| crystal | symmetry | theory | average Bader charge of Fr [e] | average Bader charge of Be [e] | average Bader charge of P [e] | average Bader charge of O [e] |
|---|---|---|---|---|---|---|
| FrBePO$_{4}$ | #62 | r²SCAN | 0.91 | 1.78 | 3.91 | -1.65 |